r2SCAN+rVV10 predicts that one Fe atom on free-standing monolayer 1H-WSe2 with O in place of one Se of the upper face (where it lands from above) has a Bader charge of Fe of 0.53 e, a Hirshfeld moment of Fe of 3.63 μB, a net spin moment of 4 μB, a shortest Fe-O distance of 2.04 Å, a shortest Fe-Se distance of 2.46 Å and a shortest Fe-W distance of 2.72 Å. binary-encounter-Bethe (BEB) theory on G0W0 levels//ωB97X-D3(BJ) predicts that gaseous Zr(OMe)4(SMe2) (name: (dimethyl sulfide)tetramethoxozirconium) (remark: not checked against measurements) has a total electron-impact ionization cross section at 70 eV of 35.5 Å², a total electron-impact ionization cross section at 100 eV of 34.8 Å², a total electron-impact ionization cross section at 200 eV of 28.0 Å², a total electron-impact ionization cross section at 500 eV of 16.6 Å² and a total electron-impact ionization cross section at 1000 eV of 10.1 Å². CCSD(T)//ωB97X-D3(BJ) predicts that the gas-phase dissociation ZnCpCl → ZnCp + Cl (remark: not checked against measurements) has a bond dissociation energy at 0 K of 4.41 eV. r2SCAN+rVV10 gives an MFM capacitor at V = 0 (film: Pca21 Hf₀.₅Zr₀.₅O₂ (001), both electrodes: W (110)) (8 cation planes thick, ordered alloy, bcc W strained to fit the film, single domain, polarization counted from cubic fluorite, with Sn in place of all the outermost cations at its top interface, polarized toward the top interface, at the interface that the polarization points away from) (remark: not checked against measurements; an interface reacted) an areal density of contacts from the film's O to the electrode's W of 18.9 per nm², a shortest length of contacts from the film's O to the electrode's W of 2.06 Å, a mean length of contacts from the film's O to the electrode's W of 2.17 Å, an areal density of contacts from the film's Zr to the electrode's W of 13.9 per nm², a shortest length of contacts from the film's Zr to the electrode's W of 2.95 Å and a mean length of contacts from the film's Zr to the electrode's W of 3.44 Å. HSE predicts that the oxygen vacancy with an added sulfur atom near the interface of monoclinic HfO₂(001) deposited on amorphous SiO₂ (distance to interface 1 = 0.7 Å, in m-HfO₂) (remark: one site in one model; this method missed its lab check) has an isotropic S-33 hyperfine coupling of the atom with the most spin (charge state +1) of 44.5 MHz. r2SCAN on HSE06 geometries gives the Y_Zr–Mg_Zr complex in monoclinic ZrO₂ (charge 0, spin 1/2, about C1 symmetry, nucleus: Zr with 7 O at 2.06 to 2.32 Å, 2.32 Å from the atom with the most spin) a net spin on the atom (in its Voronoi cell) of -0.005 electrons. harmonic transition-state theory on optB88-vdW//rev-vdW-DF2 predicts that RuCl₂* → RuCl* + Cl* on a RuSi(110) slab (CsCl type, Ru/Si-terminated) with a preadsorbed Si coverage of 14.4 nm⁻² (simulation cell of 0.97 nm² in the surface plane) (remark: the same calculation in rev-vdW-DF2 missed its lab check on clean surfaces' barriers; the surface itself rearranges; an adsorbed state may be short-lived; the saddle has no imaginary mode on a rigid slab; a lower path, on which other bonds change too, may exist) has a log10 of the forward rate constant in s⁻¹ (200 °C) of 7.7, a log10 of the forward rate constant in s⁻¹ (300 °C) of 8.6 and a log10 of the forward rate constant in s⁻¹ (400 °C) of 9.2. PBEsol ΔSCF on r2SCAN geometries gives the Si_Ge–Si_Ge complex in Ge (at the measured lattice, charge 0, atom: Ge with 1 Si at 2.41 Å and 3 Ge at 2.45 to 2.46 Å, 2.4 Å from the defect) (remark: such values missed their lab check; one k-point can split like atoms by about 0.3 eV) a core-level Ge 2p binding-energy shift (relative to the perfect crystal) of 0.00 eV.